| formula | symmetry | system | functional | remark | result |
|---|---|---|---|---|---|
| PdSe | P4₂/mmc, tetragonal | - | r2SCAN meta-GGA | - | bulk modulus 90 GPa |
| Zr3Cu3Sn3H2 | P-62m | - | r2SCAN, from the optical spectrum | - | plasma energy of the free electrons 2.98 eV |
| Ti₂FeO₅ | Cmcm, orthorhombic | - | r2SCAN+U | without scattering by spins | lattice thermal conductivity along a at 300 K by the Boltzmann equation in r2SCAN+U 8.33 W/(m K); lattice thermal conductivity along b at 300 K by the Boltzmann equation in r2SCAN+U 7.46 W/(m K); lattice thermal conductivity along c at 300 K by the Boltzmann equation in r2SCAN+U 7.43 W/(m K); lattice thermal conductivity in its best direction at 300 K by the Boltzmann equation in r2SCAN+U 8.33 W/(m K) |
| Bi₅Ba₃ | Fdd2, orthorhombic | (135) facet | r2SCAN+rVV10 | - | surface energy 0.5 J/m² |